Q: What does r²SCAN shifted to the HSE06 gap give for Li6O(PO4)Br (space group F-43m)?
A: The refractive index at long wavelengths is 1.65, the electronic permittivity is 2.72, the refractive index at 589 nm is 1.67, the Abbe number is 58, the onset of direct absorption at 1 per μm is 7.08 eV and the calculated onset above band gap is 0.01 eV.

Q: What does r²SCAN+rVV10 shifted to the HSE06 gap give for Ba2GeTe2F2 (space group P-4m2)?
A: The refractive index at long wavelengths is 2.67, the electronic permittivity is 7.14, the refractive index at 589 nm is 3.31, the birefringence at long wavelengths is 0.068, the birefringence at 589 nm is 0.381 and the onset of direct absorption at 1 per μm is 1.69 eV.

Task: estimate the r²SCAN+rVV10 shifted to the HSE06 gap result for CdAlCl4 (space group P-1).
Answer: refractive index at long wavelengths 1.81, electronic permittivity 3.28, refractive index at 589 nm 1.86, birefringence at long wavelengths 0.097, birefringence at 589 nm 0.134 and Abbe number 21

Q: What does r²SCAN+rVV10 shifted to the HSE06 gap give for UOI3 (space group C2/m)?
A: The refractive index at long wavelengths is 2.51, the electronic permittivity is 6.29, the refractive index at 589 nm is 2.99, the birefringence at long wavelengths is 0.332, the birefringence at 589 nm is 0.592 and the onset of direct absorption at 1 per μm is 1.47 eV.